Computed values

Calculations on a manganese atom occupying a cobalt lattice site (Mn_{Co}) in A15 V3Co (1 out of 8) with DFT (PBEsol) yield a density of states N(E) averaged over approximately EF ± 0.4 eV of 0.929 states/eV per atom.

Calculations on neutral interstitial nitrogen (N_{i}) in hcp palladium [P6_3/mmc] (cell size N_atoms = 36) with TPSS (remark: doubtful) yield a density of states N(E) averaged over approximately EF ± 0.4 eV of 1.460 states/eV per atom.